DFT results

Q: What does DFT-r2SCAN give for a defect pair of an interstitial H atom and an interstitial Fe atom in diamond cubic Si (q = +1, point group Cs)?
A: The ⟨d(H–Si)⟩ (defect H, 2 neighbors, 64-site cell, 1 k-point) is 1.660 Å and the net integrated spin magnetization is 2 Bohr magnetons.

Q: What does RPBE at r2SCAN's lattice give for an interstitial H atom in β-Si3N4 (q = -1, point group Cs)?
A: The average H–Si bond length over 2 bonds to the defect H is 1.600 Å.